{"compound": "a free-standing (0001) film of 6 cation layers cut from wurtzite (P63mc) ZnO", "system": "2×2 cell, with 3 × (OH⁻ added on the positive face and H⁺ added on the negative face) per 36 Å² cell", "method": "r2SCAN on r2SCAN+rVV10 geometries", "remark": "not checked against measurements; unsure, as the film's gap is nearly or fully closed in r2SCAN+rVV10; includes the effect of the field from its faces' net charge", "surface excess energy per unit area relative to the parent crystal and gaseous H2O at 0 K, averaged over both sides [J m⁻²]": 0.811, "energy above the bulk hexagonal wurtzite phase (P63mc) plus free H2O at 0 K [meV per cation]": 152.5}